Calculated properties

Crystal  Space group  System  Method  γ_surf [J m-2]
CsLaRh4P4  #123  (001) slab, another termination  r2SCAN meta-GGA  0.62
Pt3Cd  #51  (100) slab  DFT (PBE)  1.12
Nb4CuSiSb2  #140  (110) slab, another termination  r2SCAN meta-GGA  1.10
LaBN2  Cmc21  (110) surface  r2SCAN+rVV10  1.17
La2Pa6As7  #225  (111) slab  r2SCAN meta-GGA  1.46
BaPdAs  P63/mmc  (10-11) surface  r2SCAN+rVV10  0.98
CsCl-type LaTl  Pm-3m  (110) surface  DFT (PBE)  0.70
Ca2Pd3Ge  #166  (10-11) slab  r2SCAN+rVV10  1.29